amorphous HfO$_{2}$ with a surface OH density of 6.7 nm⁻², surface Hf atom (bonded to 6 O, and to Cl of the adsorbate; 1.4 Å below the adsorbate-free surface's top heavy atom) beside intact adsorbed SiMe2Cl2, at a coverage of 0.84/nm²
functional: r²SCAN on r²SCAN+rVV10 geometries
remark: one small patch, and a learned potential made the glass; at best metastable, as a reacted form is lower; a bond of the surface opens
Bader charge of Hf (ground state): 2.66 e
Bader charge of Hf (with the core hole, counting its charge): 2.80 e